crystal, symmetry, system, method, remark, result
IrPt₂, #164, -, DFT (LDA), -, density of states within about 0.4 eV of the Fermi energy 1.402 states/eV per atom
MgMn₂Cl₆, #12, "neutral Cl vacancy (next to 2 Mg and 1 Mn), 36 atoms per supercell", r2SCANh, not the ground state, largest local magnetic moment (spin contribution) 4.599 μ_B